Computed values

crystal	symmetry	case	theory	energy of substitution [eV]
orthorhombic ordered Si0.5Ge0.5	Imm2	P_{Ge}, under +1.2% of biaxial strain in the (110) plane, 1 in 16	DFT (PBEsol)	0.4